DFT results

amorphous In-Ga-Zn oxide (In:Ga:Zn = 5:1:3), In atom (bonded to 5 O; 3.98 Å from the defect) at interstitial H (charge +1; as a hydroxyl; nearest metals Zn at 2.4 Å, In at 2.7 Å, Ga at 2.8 Å, In at 2.8 Å and Zn at 3.0 Å)
functional: LAK on r²SCAN geometries
remark: such values missed their lab check, which had only other elements; a learned potential made the glass
quadrupole coupling C_Q of ¹¹⁵In: 271 MHz

amorphous indium-gallium oxide (3:1 In:Ga), In atom (neighbours O at 2.05, 2.11, 2.12, 2.20, 2.23 and 2.27 Å; nearest metal Ga at 2.85 Å; 2.73 Å from the defect) at interstitial H (charge +1; as a hydroxyl; nearest metals In at 2.5 Å, In at 2.7 Å, In at 2.7 Å, In at 2.9 Å and In at 3.0 Å)
functional: r2SCAN meta-GGA
remark: such values missed their lab check, which had only other elements; a learned potential made the glass; includes a lasting rearrangement of the glass
quadrupole coupling C_Q of ¹¹⁵In: -242 MHz
field-gradient asymmetry η: 0.70

amorphous 3:2:1 indium-gallium-zinc oxide, In atom (with a share of the trapped electrons; neighbours O at 2.13, 2.21 and 2.46 Å; nearest metal Ga at 2.89 Å; 3.28 Å from the defect) at interstitial H (charge -1; as a hydroxyl; nearest metals Ga at 2.4 Å, Zn at 2.6 Å, In at 2.7 Å, Ga at 2.8 Å and In at 2.9 Å)
functional: HSE06 on r²SCAN geometries
remark: such values missed their lab check, which had only other elements; a learned potential made the glass; it may ionize in a larger cell; metals trap two of the electrons, and in HSE06 such forms are almost never as stable as charge +1; the sign means little, as η is near 1
quadrupole coupling C_Q of ¹¹⁵In: -311 MHz
field-gradient asymmetry η: 0.96

amorphous indium-gallium oxide (1:5 In:Ga), In atom (bonded to 6 O at 2.09 to 2.39 Å), quenched sample no. 2, free of defects
functional: r2SCAN meta-GGA
remark: such values missed their lab check, which had only other elements; a learned potential made the glass
quadrupole coupling C_Q of ¹¹⁵In: 242 MHz
field-gradient asymmetry η: 0.52

amorphous In-Zn oxide (In:Zn = 1:2), In atom (bonded to 5 O; to 6 O without the defect; 2.35 Å from the defect) at an O vacancy (charge +2; the missing O was bonded to 3 In and 1 Zn; nearest metals In at 2.3 Å, Zn at 2.5 Å, In at 2.7 Å, In at 3.2 Å and In at 3.3 Å)
functional: LAK on r²SCAN geometries
remark: such values missed their lab check, which had only other elements; a learned potential made the glass
quadrupole coupling C_Q of ¹¹⁵In: -252 MHz

amorphous 4:1:1 indium-gallium-zinc oxide, In atom (bonded to 6 O at 2.08 to 2.37 Å), quenched sample no. 2, free of defects
functional: r2SCAN meta-GGA
remark: such values missed their lab check, which had only other elements; a learned potential made the glass; the sign means little, as η is near 1
quadrupole coupling C_Q of ¹¹⁵In: 240 MHz
field-gradient asymmetry η: 0.93

InGaZnO4 (amorphous, low density, 5.24 g/cm³), In atom (bonded to 5 O at 2.07 to 2.14 Å), quenched sample no. 4, free of defects
functional: r2SCAN meta-GGA
remark: such values missed their lab check, which had only other elements; a learned potential made the glass
quadrupole coupling C_Q of ¹¹⁵In: 149 MHz
field-gradient asymmetry η: 0.28

amorphous indium-gallium oxide (1:2 In:Ga), In atom (bonded to 5 O; to 6 O without the defect; 2.33 Å from the defect) at an O vacancy holding one H (charge +1; as H on metal; the missing O was bonded to 1 In and 2 Ga; nearest metals Ga at 1.9 Å, Ga at 2.0 Å, In at 2.3 Å, In at 3.3 Å and Ga at 3.5 Å)
functional: LAK on r²SCAN geometries
remark: such values missed their lab check, which had only other elements; a learned potential made the glass
quadrupole coupling C_Q of ¹¹⁵In: 345 MHz

amorphous 2:2:1 indium-gallium-zinc oxide, In atom (bonded to 6 O; 2.93 Å from the defect) at interstitial H (charge -1; as a hydroxyl; nearest metals In at 2.6 Å, In at 2.8 Å, In at 2.9 Å, Ga at 3.0 Å and In at 3.1 Å)
functional: HSE06 on r²SCAN geometries
remark: such values missed their lab check, which had only other elements; a learned potential made the glass; the structure isn't a minimum in HSE06; metals trap two of the electrons, and in HSE06 such forms are almost never as stable as charge +1; includes a lasting rearrangement of the glass
quadrupole coupling C_Q of ¹¹⁵In: -292 MHz

amorphous 5:1:6 indium-gallium-zinc oxide, In atom (bonded to 5 O at 2.05 to 2.44 Å), quenched sample no. 2, free of defects
functional: r2SCAN meta-GGA
remark: such values missed their lab check, which had only other elements; a learned potential made the glass
quadrupole coupling C_Q of ¹¹⁵In: 256 MHz
field-gradient asymmetry η: 0.43

amorphous indium-zinc oxide (1:5 In:Zn), In atom (bonded to 6 O; 3.94 Å from the defect) at interstitial H (charge -1; as H on metal; nearest metals Zn at 1.7 Å, Zn at 1.7 Å, In at 2.7 Å, In at 3.0 Å and Zn at 3.0 Å)
functional: r2SCAN meta-GGA
remark: such values missed their lab check, which had only other elements; a learned potential made the glass; usually not the lowest form at this charge
quadrupole coupling C_Q of ¹¹⁵In: 146 MHz
field-gradient asymmetry η: 0.81

amorphous In-Ga-Zn oxide (In:Ga:Zn = 2:1:1), In atom (bonded to 5 O; 3.97 Å from the defect) at an O vacancy holding two H (charge +2; as one H on metal and a hydroxyl; the missing O was bonded to 2 Ga and 1 Zn; nearest metals Ga at 1.8 Å, Ga at 1.9 Å, Zn at 2.1 Å, Ga at 2.5 Å and Ga at 3.7 Å)
functional: HSE06 on r²SCAN geometries
remark: such values missed their lab check, which had only other elements; a learned potential made the glass
quadrupole coupling C_Q of ¹¹⁵In: 252 MHz

amorphous 3:1:2 indium-gallium-zinc oxide, In atom (bonded to 5 O at 2.04 to 2.45 Å), quenched sample no. 6, free of defects
functional: r2SCAN meta-GGA
remark: such values missed their lab check, which had only other elements; a learned potential made the glass
quadrupole coupling C_Q of ¹¹⁵In: -283 MHz
field-gradient asymmetry η: 0.84

amorphous In-Ga-Zn oxide (In:Ga:Zn = 3:1:1), In atom (bonded to 5 O and 1 H; to 6 O without the defect; 1.91 Å from the defect) at an O vacancy holding one H (charge +1; as H on metal; the missing O was bonded to 2 In and 1 Ga; nearest metals Ga at 1.6 Å, In at 2.2 Å, In at 2.6 Å, In at 3.2 Å and In at 3.6 Å)
functional: r2SCAN meta-GGA
remark: such values missed their lab check, which had only other elements; a learned potential made the glass
quadrupole coupling C_Q of ¹¹⁵In: -88 MHz
field-gradient asymmetry η: 0.37

amorphous indium-zinc oxide (1:1 In:Zn), In atom (bonded to 6 O; 3.81 Å from the defect) at interstitial H (charge -1; as a hydroxyl; nearest metals In at 2.6 Å, In at 2.6 Å, Zn at 2.7 Å, In at 2.7 Å and In at 2.9 Å)
functional: HSE06 on r²SCAN geometries
remark: such values missed their lab check, which had only other elements; a learned potential made the glass; it may ionize in a larger cell; metals trap two of the electrons, and in HSE06 such forms are almost never as stable as charge +1
quadrupole coupling C_Q of ¹¹⁵In: 138 MHz

amorphous 4:2:3 indium-gallium-zinc oxide, In atom (bonded to 6 O; 3.78 Å from the defect) at interstitial H (charge -1; as H on metal; nearest metals Zn at 1.7 Å, In at 2.0 Å, Ga at 2.5 Å, Zn at 3.0 Å and In at 3.1 Å)
functional: HSE06 on r²SCAN geometries
remark: such values missed their lab check, which had only other elements; a learned potential made the glass; usually not the lowest form at this charge; includes a lasting rearrangement of the glass
quadrupole coupling C_Q of ¹¹⁵In: 175 MHz

amorphous indium-zinc oxide (5:1 In:Zn), In atom (bonded to 5 O; 3.26 Å from the defect) at interstitial H (charge +1; as a hydroxyl; nearest metals Zn at 2.6 Å, In at 2.7 Å, Zn at 2.8 Å, In at 2.9 Å and In at 3.2 Å)
functional: r2SCAN meta-GGA
remark: such values missed their lab check, which had only other elements; a learned potential made the glass
quadrupole coupling C_Q of ¹¹⁵In: -256 MHz
field-gradient asymmetry η: 0.85

amorphous 1:1:4 indium-gallium-zinc oxide, In atom (bonded to 6 O; 3.50 Å from the defect) at an O vacancy (charge +2; the missing O was bonded to 1 In, 1 Ga and 1 Zn; nearest metals In at 2.3 Å, Zn at 2.5 Å, Ga at 2.7 Å, In at 3.4 Å and In at 3.5 Å)
functional: r2SCAN meta-GGA
remark: such values missed their lab check, which had only other elements; a learned potential made the glass
quadrupole coupling C_Q of ¹¹⁵In: 105 MHz
field-gradient asymmetry η: 0.41

amorphous indium-zinc oxide (2:1 In:Zn), In atom (bonded to 5 O; 3.77 Å from the defect) at interstitial H (charge -1; as H on metal; nearest metals In at 1.8 Å, In at 1.9 Å, Zn at 2.9 Å, In at 3.0 Å and Zn at 3.4 Å)
functional: HSE06 on r²SCAN geometries
remark: such values missed their lab check, which had only other elements; a learned potential made the glass; usually not the lowest form at this charge
quadrupole coupling C_Q of ¹¹⁵In: 260 MHz

amorphous indium-zinc oxide (1:3 In:Zn), In atom (bonded to 6 O; 3.74 Å from the defect) at interstitial H (charge +1; as a hydroxyl; nearest metals Zn at 2.5 Å, Zn at 2.5 Å, Zn at 2.5 Å, Zn at 2.6 Å and Zn at 2.7 Å)
functional: LAK on r²SCAN geometries
remark: such values missed their lab check, which had only other elements; a learned potential made the glass
quadrupole coupling C_Q of ¹¹⁵In: -203 MHz

amorphous In-Ga-Zn oxide (In:Ga:Zn = 10:1:1), In atom (neighbours O at 2.09, 2.09, 2.16, 2.18 and 2.28 Å; nearest metal In at 3.36 Å; 2.5 Å from the defect) at an O vacancy (charge +2; the missing O was bonded to 3 In; nearest metals In at 2.3 Å, In at 2.3 Å, In at 2.5 Å, In at 3.1 Å and In at 3.2 Å)
functional: LAK on r²SCAN geometries
remark: such values missed their lab check, which had only other elements; a learned potential made the glass; the sign means little, as η is near 1
quadrupole coupling C_Q of ¹¹⁵In: 282 MHz
field-gradient asymmetry η: 0.92

amorphous 1:3:2 indium-gallium-zinc oxide, In atom (with a share of the trapped electrons; neighbours O at 2.23, 2.36 and 2.37 Å; nearest metal Ga at 3.01 Å; 3.85 Å from the defect) at interstitial H (charge -1; as a hydroxyl; nearest metals Ga at 2.4 Å, Ga at 2.5 Å, Ga at 2.5 Å, Ga at 2.7 Å and In at 3.3 Å)
functional: r2SCAN meta-GGA
remark: such values missed their lab check, which had only other elements; a learned potential made the glass; it may ionize in a larger cell; metals trap two of the electrons, and in HSE06 such forms are almost never as stable as charge +1
quadrupole coupling C_Q of ¹¹⁵In: 241 MHz
field-gradient asymmetry η: 0.73

In2O3 in the amorphous phase, In atom (bonded to 4 O; to 5 O without the defect; 2.58 Å from the defect) at an O vacancy (charge 0; the missing O was bonded to 4 In; nearest metals In at 1.8 Å, In at 2.0 Å, In at 2.6 Å, In at 3.0 Å and In at 3.7 Å)
functional: LAK on r²SCAN geometries
remark: such values missed their lab check, which had only other elements; a learned potential made the glass; it may ionize in a larger cell
quadrupole coupling C_Q of ¹¹⁵In: 284 MHz

amorphous indium-gallium oxide (2:1 In:Ga), In atom (with a share of the trapped electrons; neighbours O at 2.08, 2.10 and 2.12 Å; nearest metal In at 2.90 Å; 3.64 Å from the defect) at interstitial H (charge -1; as a hydroxyl; nearest metals Ga at 2.3 Å, In at 2.6 Å, Ga at 2.7 Å, In at 3.0 Å and Ga at 3.5 Å)
functional: HSE06 on r²SCAN geometries
remark: such values missed their lab check, which had only other elements; a learned potential made the glass; it may ionize in a larger cell; metals trap two of the electrons, and in HSE06 such forms are almost never as stable as charge +1; includes a lasting rearrangement of the glass
quadrupole coupling C_Q of ¹¹⁵In: 207 MHz
field-gradient asymmetry η: 0.46

amorphous 1:1:2 indium-gallium-zinc oxide, In atom (bonded to 5 O; 3.95 Å from the defect) at interstitial H (charge -1; as a hydroxyl; nearest metals Zn at 2.3 Å, Zn at 2.4 Å, In at 2.5 Å, Ga at 2.6 Å and Ga at 2.8 Å)
functional: r2SCAN meta-GGA
remark: such values missed their lab check, which had only other elements; a learned potential made the glass; it may ionize in a larger cell; metals trap two of the electrons, and in HSE06 such forms are almost never as stable as charge +1; the sign means little, as η is near 1
quadrupole coupling C_Q of ¹¹⁵In: -134 MHz
field-gradient asymmetry η: 0.97

amorphous 2:1:2 indium-gallium-zinc oxide, In atom (bonded to 6 O at 2.08 to 2.34 Å), quenched sample no. 2, free of defects
functional: r2SCAN meta-GGA
remark: such values missed their lab check, which had only other elements; a learned potential made the glass
quadrupole coupling C_Q of ¹¹⁵In: 202 MHz
field-gradient asymmetry η: 0.30